First-principles data

monoclinic RbEu(SO₄)₂ in C2/c, no. 15 by r2SCAN meta-GGA => maximum phonon frequency 1211 cm-1, maximum ω_LO(Γ) 1211 cm-1, average phonon frequency ⟨ω⟩ 463 cm-1, Debye temp. (from avg. phonon frequency) 889 K, largest phonon band gap 328 cm-1, E_ZPE 86.2 meV per atom